cubic Tl2SeBr6 [Fm-3m], with the lattice vectors of K2SeBr6 by HSE06@PBE => calculated min. direct gap 2.675 eV
RbPb2PBr2 [P-6m2], +2% biaxial strain in the (0001) plane, other dimensions held by GW (G₀W₀@PBE) => calculated min. direct gap 0.518 eV
GaInSe3, 2D form by DFT (r2SCAN) => calculated min. direct gap 0.630 eV
NaMgF3 [Pnma], +1.5% biaxial strain in the (001) plane by PBEsol0 => calculated min. direct gap 9.877 eV